| Compound | Space group | Theory | Remark | Mixing enthalpy with respect to I4mm Cs₂GeCl₃Br and I4mm Rb₂GeCl₃Br [meV per atom] |
|---|---|---|---|---|
| Cs₃RbGe₂Cl₆Br₂ | Amm2 | rSCAN | doubtful: it includes the strain energy of another functional's geometry | -0.551 |
| CsRb3Ge2Cl6Br2 | Amm2 | DFT (PBEsol) | - | -0.125 |
| CsRbGeCl₃Br | Amm2 | PET-OMAD-S (machine-learned potential) | doubtful: the cell and its end members may not have kept one structure | 1.475 |